| Crystal | System | Method | Remark | Atoms-in-molecules (AIM) net charge on the carbon atom [e] |
|---|---|---|---|---|
| C on N's site in a stack of amorphous HfO$_2$ between TiN(001) electrodes with 5.2 more O per nm² | in the interfacial atomic layer of the electrode at interface 1, 1 Hf and 5 Ti nearest neighbours, areal density 8.6×10¹³ cm⁻² | LAK | one site in one model | -1.93 |